Task: estimate the GGA-PBEsol result for a rutile TiO$_2$ supercell (8 formula units) containing 1 interstitial Li plus 1 Sc substituting for Ti (lowest arrangement found, stress-free, space group P1, the ideal rutile cell's axes a ≤ b, single domain at 0 K and fixed strain) (remark: the same calculation in r2SCAN+rVV10 missed its lab check; functionals disagree on whether it's polar; the cell is polar, so this may be a frozen ferroelectric's response; undoped rutile TiO2 comes out much too soft).
Answer: smallest principal static dielectric constant ε$_s$,min 53.9, middle eigenvalue of the static dielectric tensor 127 and static dielectric constant ε$_s$ (largest principal component) 168

Task: estimate the DFT-LDA result for a rutile TiO$_2$/SiO$_2$ (101) superlattice (1 and 3 cation planes in turn, stress-free, space group P21, the ideal rutile cell's axes, single domain at 0 K and fixed strain) (remark: the same calculation in r2SCAN+rVV10 missed its lab check; functionals disagree on how polar it is; the cell is polar, so this may be a frozen ferroelectric's response; undoped rutile TiO2 comes out much too soft).
Answer: smallest principal static dielectric constant ε$_s$,min 14.3, middle eigenvalue of the static dielectric tensor 39.3 and static dielectric constant ε$_s$ (largest principal component) 41.8

Task: estimate the DFT-LDA result for rutile-type TiO$_2$ ((110) film strained 25% of the way to the lattice of IrO2, space group P42/mnm, the ideal rutile cell's axes a ≤ b, single domain at 0 K and fixed strain) (remark: the same calculation in r2SCAN+rVV10 missed its lab check; functionals disagree on whether it's polar; undoped rutile TiO2 comes out much too soft).
Answer: smallest principal static dielectric constant ε$_s$,min 285, middle eigenvalue of the static dielectric tensor 296 and static dielectric constant ε$_s$ (largest principal component) 1430

Task: estimate the r2SCAN+rVV10 with PBEsol's Born charges and ε∞ result for rutile TiO$_2$ with 1 Ti replaced by Ge in a supercell of 8 formula units ((110) film at +2% biaxial strain, space group C2/m, the ideal rutile cell's axes a ≤ b, single domain at 0 K and fixed strain) (remark: this method missed its lab check; functionals disagree on whether it's polar; for one orientation of the dopants; the soft mode is very sensitive to the pseudopotentials; undoped rutile TiO2 comes out much too soft).
Answer: smallest principal static dielectric constant ε$_s$,min 130, middle eigenvalue of the static dielectric tensor 366 and static dielectric constant ε$_s$ (largest principal component) 1500

Q: What does GGA-PBEsol give for SrTiO$_3$ perovskite ((111) film at -0.5% biaxial strain, space group P1, pseudocubic axes a ≤ b ≤ c, single domain at 0 K and fixed strain) (remark: the same calculation in r2SCAN+rVV10 missed its lab check; a very soft mode makes the permittivity uncertain normal to the film; functionals disagree over twofold along one direction; functionals disagree on whether it's polar; the cell is polar, so this may be a frozen ferroelectric's response; its symmetry isn't settled; omits the quantum motion that keeps real SrTiO3 non-polar)?
A: The smallest principal static dielectric constant ε$_s$,min is 285, the middle eigenvalue of the static dielectric tensor is 434 and the static dielectric constant ε$_s$ (largest principal component) is 1290.

Task: estimate the GGA-PBEsol result for (Y, Ta) co-doped SrTiO$_3$ perovskite (1 Y and 1 Ta on Ti sites per 4 f.u.) (lowest arrangement found, stress-free, space group P1, pseudocubic axes a ≤ b ≤ c, single domain at 0 K and fixed strain) (remark: the same calculation in r2SCAN+rVV10 missed its lab check; the cell is polar, so this may be a frozen ferroelectric's response; omits the quantum motion that keeps real SrTiO3 non-polar).
Answer: smallest principal static dielectric constant ε$_s$,min 29.6, middle eigenvalue of the static dielectric tensor 36.0 and static dielectric constant ε$_s$ (largest principal component) 78.3

Q: What does r2SCAN+rVV10 with PBEsol's Born charges and ε∞ give for perovskite SrTiO$_3$:La,Al (2 La_Sr + 2 Al_Ti per 8 f.u.) (one quasi-random cell, stress-free, space group Amm2, pseudocubic axes a ≤ b ≤ c, single domain at 0 K and fixed strain) (remark: this method missed its lab check; a very soft mode makes the permittivity uncertain along one axis; functionals disagree on whether it's polar; omits the quantum motion that keeps real SrTiO3 non-polar)?
A: The smallest principal static dielectric constant ε$_s$,min is 90.8, the middle eigenvalue of the static dielectric tensor is 123 and the static dielectric constant ε$_s$ (largest principal component) is 484.

Q: What does DFT-LDA give for rutile-structured TiO$_2$ with Al-for-Ti and F-for-O substitutions (1 and 1, respectively, per 8-f.u. supercell) (lowest arrangement found, stress-free, space group Cm, the ideal rutile cell's axes a ≤ b, single domain at 0 K and fixed strain) (remark: the same calculation in r2SCAN+rVV10 missed its lab check; undoped rutile TiO2 comes out much too soft)?
A: The smallest principal static dielectric constant ε$_s$,min is 69.2, the middle eigenvalue of the static dielectric tensor is 94.0 and the static dielectric constant ε$_s$ (largest principal component) is 121.

Q: What does DFT-LDA give for rutile TiO$_2$ with 1 Ti replaced by Sn in a supercell of 8 formula units ((110) film at 0% biaxial strain, space group C2/m, the ideal rutile cell's axes a ≤ b, single domain at 0 K and fixed strain) (remark: the same calculation in r2SCAN+rVV10 missed its lab check; undoped rutile TiO2 comes out much too soft)?
A: The smallest principal static dielectric constant ε$_s$,min is 177, the middle eigenvalue of the static dielectric tensor is 188 and the static dielectric constant ε$_s$ (largest principal component) is 660.

Task: estimate the GGA-PBEsol result for rutile TiO2 with 6 Ge for Ti in 8 formula units (one quasi-random cell, stress-free, space group Imm2, the ideal rutile cell's axes a ≤ b, single domain at 0 K and fixed strain) (remark: the same calculation in r2SCAN+rVV10 missed its lab check; a very soft mode makes the permittivity uncertain along one axis; functionals disagree over twofold along one direction; undoped rutile TiO2 comes out much too soft).
Answer: smallest principal static dielectric constant ε$_s$,min 18.7, middle eigenvalue of the static dielectric tensor 32.0 and static dielectric constant ε$_s$ (largest principal component) 274

Q: What does r2SCAN+rVV10 with PBEsol's Born charges and ε∞ give for anatase TiO2 with 1 Y for Ti and 1 interstitial Li in 8 formula units (lowest arrangement found, stress-free, space group P1, the ideal anatase cell's axes a ≤ b, single domain at 0 K and fixed strain) (remark: this method missed its lab check; functionals give different space groups; the cell is polar, so this may be a frozen ferroelectric's response)?
A: The smallest principal static dielectric constant ε$_s$,min is 20.9, the middle eigenvalue of the static dielectric tensor is 37.4 and the static dielectric constant ε$_s$ (largest principal component) is 77.4.

Task: estimate the r2SCAN+rVV10 with PBEsol's Born charges and ε∞ result for Al-doped rutile TiO$_2$ with 2 Al replacing Ti and 1 O vacancy per 16 formula units (lowest arrangement found, (101) film at -1% biaxial strain, space group P1, the ideal rutile cell's axes, single domain at 0 K and fixed strain) (remark: this method missed its lab check; the rutile cell can't hold a distortion that may lower it; functionals disagree over twofold along one direction; for one orientation of the dopants; the cell is polar, so this may be a frozen ferroelectric's response; undoped rutile TiO2 comes out much too soft).
Answer: smallest principal static dielectric constant ε$_s$,min 58.4, middle eigenvalue of the static dielectric tensor 93.6 and static dielectric constant ε$_s$ (largest principal component) 367

Q: What does DFT-LDA give for a rutile TiO$_2$/HfO$_2$ (100) superlattice (2 and 2 cation planes in turn, stress-free, space group Pc, the ideal rutile cell's axes, single domain at 0 K and fixed strain) (remark: the same calculation in r2SCAN+rVV10 missed its lab check; the cell is polar, so this may be a frozen ferroelectric's response; undoped rutile TiO2 comes out much too soft)?
A: The smallest principal static dielectric constant ε$_s$,min is 36.8, the middle eigenvalue of the static dielectric tensor is 37.7 and the static dielectric constant ε$_s$ (largest principal component) is 46.1.

Q: What does GGA-PBEsol give for a (110) MgO/BeO superlattice in the rock-salt structure (1 and 1 cation planes in turn, stress-free, space group P21, pseudocubic axes a ≤ b, single domain at 0 K and fixed strain) (remark: not checked against measurements; the rock-salt cell is probably only metastable; r2SCAN+rVV10 misses the rise in permittivity seen in real (Be,Mg)O films)?
A: The smallest principal static dielectric constant ε$_s$,min is 7.11, the middle eigenvalue of the static dielectric tensor is 8.24 and the static dielectric constant ε$_s$ (largest principal component) is 8.52.

Q: What does DFT-LDA give for rutile TiO2 with 2 Ga for Ti and 1 O vacancy in 8 formula units (lowest arrangement found, (101) film clamped to the lattice of IrO2, space group P1, the ideal rutile cell's axes, single domain at 0 K and fixed strain) (remark: the same calculation in r2SCAN+rVV10 missed its lab check; for one orientation of the dopants; undoped rutile TiO2 comes out much too soft)?
A: The smallest principal static dielectric constant ε$_s$,min is 49.3, the middle eigenvalue of the static dielectric tensor is 72.7 and the static dielectric constant ε$_s$ (largest principal component) is 120.

Q: What does r2SCAN+rVV10 with PBEsol's Born charges and ε∞ give for TiO$_2$ in the anatase structure ((101) film at -3% biaxial strain, space group C2/m, the ideal anatase cell's axes, single domain at 0 K and fixed strain) (remark: this method missed its lab check)?
A: The smallest principal static dielectric constant ε$_s$,min is 22.4, the middle eigenvalue of the static dielectric tensor is 36.7 and the static dielectric constant ε$_s$ (largest principal component) is 64.1.